| Formula | Symmetry | System | Theory | Remark | Result |
|---|---|---|---|---|---|
| a-In-Zn-O (cation ratio In:Zn = 1:2) | - | O atom (neighbours In at 2.10 Å (which has 4 O), Zn at 2.10 Å (4 O), In at 2.14 Å (5 O), In at 2.59 Å (5 O); 2.38 Å from the defect) at an O vacancy with one H 2.4 Å away (charge 0; as H on metal; the missing O was bonded to 2 In and 1 Zn; the metals nearest to the vacant site are In at 1.8 Å, Zn at 1.8 Å, In at 2.4 Å, In at 3.1 Å and Zn at 3.7 Å) | r²SCAN | not checked against measurements; a learned potential made the glass; this form is never the stable one in HSE06 | isotropic component of the ¹⁷O hyperfine tensor -46.4 MHz; smallest-magnitude principal component of the oxygen-17 hyperfine interaction -37.4 MHz; principal value of A(¹⁷O) with the second-largest magnitude -38.1 MHz; largest-magnitude principal value of the ¹⁷O hyperfine tensor -63.8 MHz |
| hydroxylated hexagonal La2O3(0001) with a surface OH concentration of 10.0 × 10¹⁴ cm⁻² | - | O atom (in CH4AlO; bonded to H and Al, and to La of the surface; accepting 2 H bonds from O) of the adsorbed product of the step O-AlMe2* + H2O → O-AlMe(OH)* + CH4 (earlier: AlMe3 monomer binds at O-H and loses Me as CH4), coverage 0.83 per nm² | r²SCAN ΔSCF on r²SCAN+rVV10 geometries | its lab check passed, but had no case like this; one of several forms of this termination; the surface is metastable, as it has a lower form; the substrate's O line converged slowly; the product may have lower forms; a little less sure, as it converged slowly | XPS chemical shift of O 1s from the substrate component 3.83 eV; final-state (screening) contribution to the O 1s binding energy shift from the substrate line 2.03 eV |
| WCl5 on hydroxyl-covered wurtzite ZnO(0001), bridging OH density 5.6 nm⁻² | - | coverage 0.92 per nm², intact | ωB97M-V//r²SCAN+rVV10 | not checked against measurements; the slab has an unscreened polarization field; at best metastable, as a reacted form is lower in r2SCAN+rVV10; a bond of the surface opens | adsorption energy (negative if bound) -4.82 eV |
| bare TiN(100) surface | - | surface Ti atom (bonded to 5 N, and to C of the adsorbate; 0.2 Å above the adsorbate-free surface's top heavy atom) beside the adsorbed product of the step InMe3 → InMe2* + Me*, coverage 0.86 per nm² | RPBE ΔSCF on r²SCAN+rVV10 geometries | its lab check passed, but had no case like this; its calibration, in a metal, may not carry over; the product may have lower forms | binding energy of the Ti 2p3/2 photoemission line (zero at the Fermi level, calibrated using one measured line) 455.07 eV |
| H at an interstitial site in amorphous In-Ga-Zn oxide (In:Ga:Zn = 2:1:3 at. ratio) | - | - | HSE06 + transition-state theory with r²SCAN prefactors | a learned potential made the glass; the activation energy is too high, to judge by measurements | σEa of the defect diffusion coefficient over samples, charge +1, 100 to 400 °C 0.15 eV |
| θ-alumina | C2/m | H at an interstitial site complexed with a vacant Al site, charge +1, spin 3/2, on the Al site with 4 O at a mean 1.77 Å, about Cs symmetry, nucleus: Al with 4 O at 1.75 to 1.80 Å, 3.38 Å from the atom with the most spin, mean of 2 alike | HSE | the isotropic part lacks core polarization | smallest-magnitude principal value of the ²⁷Al hyperfine tensor -4.30 MHz; intermediate-magnitude principal value of the ²⁷Al hyperfine tensor -4.90 MHz; ²⁷Al principal hyperfine constant Aii (largest in magnitude) -5.30 MHz |
| bilayer of WSiGeN4 (N-Ge-N-W-N-Si-N from the bottom) on WSi2N4 in AbBcBbA BaAcAaB stacking | - | sites lettered from the bottom, anions in capitals, strained to a common lattice | r²SCAN+rVV10 | not checked against measurements | vertical separation between the closest atomic planes of neighboring layers 2.840 Å; electrostatic potential difference (vacuum above minus vacuum below) 616.1 mV; interlayer shear mode of rigid layers 20.4 1/cm; out-of-plane rigid-layer mode frequency 29.7 1/cm; Δne transferred from the lower to the upper layer -1.47 ×10¹² cm⁻² |
| elementary step Ru(dmbd)(CO)3* → Ru(CO)3* + dmbd* on NH-precovered Ru(0001) (7.5 NH/nm²) | - | 1.59 nm² cell, dmbd: 2,3-dimethylbutadiene | harmonic transition-state theory on r²SCAN+rVV10//rev-vdW-DF2 | the same calculation in rev-vdW-DF2 missed its lab check on clean surfaces' barriers; the layer has a lower arrangement that the search missed; a lower path may have been missed; only an estimate, as no saddle converged; may be too fast, as any rise to the separated fragments isn't counted | log10 of the reactive uptake coefficient at 300 °C, excluding site blocking by the layer 0.0 |
| tetragonal P4mm KNbO3(001) ferroelectric capacitor with Pt(001) electrodes under short-circuit boundary conditions | - | 16 cation planes thick, ending in NbO2 below and KO above, fcc Pt strained to fit the film, abrupt single-domain model, polarized toward the top interface, planes counted from the interface that the polarization points away from | r²SCAN+rVV10 | not checked against measurements | out-of-plane polar off-centering of cations relative to anions in cation plane 13 0.16 Å; out-of-plane polar off-centering of cations relative to anions in cation plane 14 0.09 Å; out-of-plane polar off-centering of cations relative to anions in cation plane 15 0.18 Å; out-of-plane polar off-centering of cations relative to anions in cation plane 16 -0.15 Å |
| Mo(acac)3(ads) → Mo(CH3C(O)CC(CH3)O)(acac)2(ads) + H(ads) on O-precovered Mo(110) (9.1 O/nm²) | - | 1.75 nm² cell, acac: acetylacetonate | optB88-vdW//rev-vdW-DF2 | the same calculation in rev-vdW-DF2 missed its lab check on clean surfaces' barriers; the barrier may be too high, as the path starts above the reactants' lowest state | reaction barrier measured from the adsorbed reactant 1.19 eV; apparent activation barrier, referenced to the gas-phase reactant -3.38 eV; ΔΔE_TS (covered − clean, each vs. gas phase) 2.47 eV |
| gaseous Bi(NH2) | - | name: amidobismuth | binary-encounter-Bethe (BEB) theory on G0W0 levels//ωB97X-D3(BJ) | not checked against measurements | total ionisation cross section σ_ion for 8 eV electrons 0.0920 Å²; total ionisation cross section σ_ion for 10 eV electrons 0.857 Å²; total ionisation cross section σ_ion for 12 eV electrons 1.79 Å²; total ionisation cross section σ_ion for 15 eV electrons 3.16 Å²; total ionisation cross section σ_ion for 20 eV electrons 4.97 Å²; total ionisation cross section σ_ion for 30 eV electrons 7.11 Å² |
| rutile MgF2 | P42/mnm | Au on Mg's site | r²SCAN with HSE06 band edges | spin-orbit coupling matters here, and is left out; less sure for a partly filled d or f shell; an unsure finite-size correction; the carriers may be the host's own; a charge may not be stable; the host's gap may be too narrow; this method missed its lab check | double donor level (2+/+) above Ev 0.92 eV; double donor level (2+/+) below Ec 8.55 eV |
| a-In-Ga-O (cation ratio In:Ga = 1:5) | - | Ga atom (bonded to 5 O; 2.75 Å from the defect) at an O vacancy (charge 0; the missing O was bonded to 3 Ga; nearest metals Ga at 1.4 Å, Ga at 1.7 Å, Ga at 2.8 Å, Ga at 3.1 Å and Ga at 3.3 Å) | HSE06 on r²SCAN geometries | such values missed their lab check; a learned potential made the glass; includes a lasting rearrangement of the glass | NQCC C_Q for Ga-71 9.7 MHz |
| clean GaN(11-20) slab | - | reaction PH3(g) → PH2* + H* (dissociative adsorption; PH2 goes to the Ga atom and H to the N atom) at two bonded surface atoms (bare Ga and bare N), 1.14 nm² cell | r²SCAN+rVV10 | - | change in zero-point energy from the adsorbed initial state to the transition state -0.11 eV; ZPE correction to the TS energy (relative to separated reactants) -0.02 eV; ZPE correction to E_ads (before reaction) 0.09 eV; zero-point-energy change from the separated reactants to the product 0.13 eV |
| cubic NiAl (nickel monoaluminide) | Pm-3m | atomic O_ads on the (110) face, unreconstructed, with the step along [1-11], on the vicinal (5 4 -1) surface with terraces 10.5 Å wide, one O per 9.9 Å of step, with O at the step, bonded to 1 Al of the step's edge, 1 Al of the terrace and 1 Ni of the step's edge | RPBE on rescaled PBEsol geometries | not checked against measurements | energy relative to the most stable terrace site -0.27 eV |
| a-Ga-Zn-O (cation ratio Ga:Zn = 1:5) | - | O atom (neighbours Ga at 1.87 Å (which has 4 O), Zn at 1.89 Å (3 O), Zn at 1.99 Å (4 O), Zn at 2.37 Å (4 O); 2.66 Å from the defect) at an O vacancy (charge +2; the missing O was bonded to 1 Ga and 2 Zn; nearest metals Zn at 2.2 Å, Zn at 2.3 Å, Ga at 2.7 Å, Ga at 3.1 Å and Zn at 3.3 Å) | r²SCAN | such values missed their lab check; a learned potential made the glass; includes a lasting rearrangement of the glass | ¹⁷O quadrupolar coupling constant C_Q 3.65 MHz; EFG asymmetry parameter η 0.40 |
| La/V co-substituted Pca2₁ ZrO2 (La on 3.12% of cation sites, V on 3.12% of cation sites) | - | stress-free, one quasi-random Zr30LaVO64 cell, single domain, axis 1 the long one and 3 along the polarization as counted from fluorite | r²SCAN+rVV10 | not checked against measurements | d33 -3.1 pm/V; d31 -5.7 pm/V; d32 -2.8 pm/V; d15 -5.6 pm/V; d24 10.1 pm/V; effective piezoelectric coefficient d33,f of a clamped film along c -5.53 pm/V |
| a-In-Zn-O (cation ratio In:Zn = 1:1) | - | O atom (bonded to 2 In and 2 Zn; 3.49 Å from the defect) at an O vacancy (charge 0; the missing O was bonded to 1 In and 3 Zn; nearest metals In at 1.5 Å, Zn at 1.9 Å, Zn at 2.2 Å, Zn at 2.9 Å and Zn at 3.3 Å) | LAK on r²SCAN geometries | such values missed their lab check; a learned potential made the glass | ¹⁷O quadrupolar coupling constant C_Q -3.39 MHz |
| amorphous indium gallium zinc oxide with an atomic ratio of In:Ga:Zn = 1:2:1 | - | Ga atom (bonded to 4 O; 3.49 Å from the defect) at an O vacancy with two H 2.2 and 4.7 Å away (charge +2; as one H on metal and a hydroxyl; the missing O was bonded to 2 In, 1 Ga and 1 Zn; the metals nearest to the vacant site are Zn at 2.0 Å, Ga at 2.1 Å, In at 2.5 Å, In at 2.9 Å and Ga at 3.2 Å) | r²SCAN | such values missed their lab check; a learned potential made the glass | NQCC C_Q for Ga-71 12.8 MHz; EFG asymmetry parameter η 0.75 |
| InSb (indium antimonide) | - | Cd substituting for In, with the pure elements as reservoirs | r²SCAN+rVV10 with HSE06 band edges | an unsure finite-size correction; not checked against measurements | formation energy for EF in the middle of the band gap 0.64 eV; thermodynamically stable charge state at EF = E_VBM + Eg/2 -1 e |
| CC(CF3)O* → CF3CO* + C* on Ir(100) | - | - | RPBE//rev-vdW-DF2 | not checked against measurements | energy of reaction with all species adsorbed separately -0.73 eV |
| zinc-blende AlP | F-43m | Bi on P's site, with the pure elements as reservoirs | rev-vdW-DF2 with HSE06 band edges | not checked against measurements | formation energy for EF in the middle of the band gap 2.31 eV; thermodynamically stable charge state at EF = E_VBM + Eg/2 0.00 e |
| wurtzite GaN with Zn on 25% of the cation sites and Ge on 25% of the cation sites | - | stress-free, one quasi-random Ga24Zn12Ge12N48 cell | HSE06 on r²SCAN+rVV10 geometries | this method missed its lab check | calculated Eg (counting any defect levels) 1.97 eV |
| a-Ga-Zn-O (cation ratio Ga:Zn = 2:1) | - | O atom (bonded to 2 Ga and 1 Zn; 2.68 Å from the defect) at an O vacancy holding one H (charge -1; as H on metal; the missing O was bonded to 3 Ga; nearest metals Ga at 1.5 Å, Ga at 2.0 Å, Zn at 2.7 Å, Ga at 2.8 Å and Zn at 3.4 Å) | HSE06 on r²SCAN geometries | such values missed their lab check; a learned potential made the glass; metals trap two of the electrons | ¹⁷O quadrupolar coupling constant C_Q 5.37 MHz |
| α-quartz germanium dioxide | - | vacant O site complexed with Al substituting for Ge, in its lowest form at each charge | DD-r²SCAN | not checked against measurements | defect relaxation volume for q = 0 2.1 Å^3 |
| first intermediate in the aqueous cleavage of the Ge-Ge bond of Ge(OGeH3)3-GeH3 (a cluster model of germanium under its native oxide) by HF | - | 3 further explicit waters, etchant at 1 mol/L, associative path; at this point: adduct | ωB97M-V/SMD//B3LYP-D4 | - | Wiberg bond order between the central Ge and the leaving Ge 0.89; intrinsic atomic orbital partial charge on the central germanium atom 1.34 e; IAO atomic charge on the departing Ge atom 0.24 e; Ge-F Wiberg bond order (new bond) 0.36 |
| SiO2 on the polar faces of 4H-SiC | - | Si atom (bonded to 3 O at 1.58 to 1.59 Å and 1 F at 1.69 Å; bonded to the added F; 2.6 Å into the amorphous SiO2 from the interface at the Si face (0001) of 4H-SiC) at an O vacancy with added F (charge +1; 0.9 Å into the amorphous SiO2 from the interface at the Si face (0001) of 4H-SiC) in a stack | PBEsol ΔSCF on HSE06 geometries | atoms' shifts narrowly missed their lab check; one small model of the interface; the frozen core made Si's shifts 12% too large in test molecules; includes this model's interface dipole | Si 2p core-level shift (CLS) referenced to the average binding energy inside the 4H-SiC with the defect absent 3.85 eV; initial-state contribution to the Si 2p core-level shift relative to the mean line position inside defect-free 4H-SiC 2.41 eV; final-state (FS) part of the silicon 2p photoemission line shift from the interior average of the 4H-SiC in the absence of the defect 1.44 eV |
| Ru occupying the Co site at the Σ9 (221)[1-10] symmetric tilt grain boundary of fluorite-type CoSi2 | - | substituting for Co 0.4 Å from the boundary plane, one solute atom per 1.27 nm² | r²SCAN | not checked against measurements | solute segregation energy, referenced to a substitutional site in bulk CoSi2 (negative values favour segregation) -0.59 eV |
| C | Fd-3m | Ge on C's site at the 30° Shockley partial, Burgers vector 1/6⟨112⟩, line along ⟨110⟩, glide plane (111), core structure: glide set, with its core atoms paired along the line, one defect per 10.1 Å of line | r²SCAN | this method missed its lab check in Si | binding energy to the dislocation in charge state 0 (positive = attractive) 2.10 eV |
| Cl_O defect in a-In-Ga-Zn-O with a cation ratio of In:Ga:Zn = 3:2:1 | - | at an O site originally bonded to Zn at 2.01 Å, In at 2.04 Å, In at 2.10 Å | HSE | a learned potential made the glass; not checked against measurements; one site in one model | Fermi level, counted upwards from the conduction band minimum, at which the ion takes two electrons and parts into a neutral O vacancy and a distant ion (charge +1) 0.50 eV |
| quartz (silica) | P3_221 | Li at an interstitial site complexed with Hf substituting for Si, charge +1, atom: Hf with 4 O at 1.90 to 1.97 Å, part of the defect | r²SCAN | - | ground-state Bader charge of Hf 2.59 e |
| amorphous Si3N4 with 4.3 NH2 and 4.3 NH per nm² | - | band of the rock of NH2 bonded to Si (mixed with the Si-N stretch of NH2 bonded to Si; the lower in wavenumber of 2 such; 3 modes per cell) at the reacting site before the step N-H* + SiMe3(NMe2) → N-SiMe3* + HNMe2, 1.2 nm² cell | r²SCAN+rVV10 | not checked against measurements; one small patch, and a learned potential made the glass | infrared intensity per cell for polarization perpendicular to the surface 34 km/mol |